First-principles data

compound & space group & functional & result \\
\hline
orthorhombic Au1 Cs1 Hg1 O2 & Cmme & evGW@r2SCAN & calculated bandgap energy 2.6 eV \\
orthorhombic Cu2 V1 & Immm & HISS & density of states within about 0.2 eV of the Fermi energy 0.270 states/eV per atom; average v$_F$ 5.633 10⁵ m/s \\
monoclinic Co2 Ni1 Pd3 & C2/m & GGA-PBEsol & cell volume per atom 13 Å^3/atom \\
triclinic C$_{12}$H$_7$NO$_3$ & P$\bar{1}$ & rSCAN & calculated bandgap energy 2.2 eV \\